DFT results

Compound; Space group; System; Functional; Surface energy [J/m^2]
Ca2Pt3Sn5; Pnma; (001) surface; DFT-r2SCAN; 0.80